| Crystal | Symmetry | Functional | Finite-temperature volume V at 300 K (r²SCAN+U, vibrations included) [Å³/atom] |
|---|---|---|---|
| MnSiF6 | R-3, no. 148 | r²SCAN+U, at 300 K with vibrations | 12.28 |